| Crystal | Space group | Theory | Lowest optical-branch frequency at the BZ center (negative for an imaginary mode) [cm⁻¹] |
|---|---|---|---|
| trigonal ZrMo3N4 | P-3m1 | PET-OMAD-S (machine-learned potential) | 125.0 |